DFT results

| Crystal | Space group | Functional | Result |
|---|---|---|---|
| Sr2Ca2Sn3GeN4 | Pm | rev-vdW-DF2 | calculated electronic band gap 0.00 eV |
| Cu3Au5 | I4mm, tetragonal | MACE-MPA-0 (machine-learned potential) | cell volume per atom 15.9 Å^3/atom |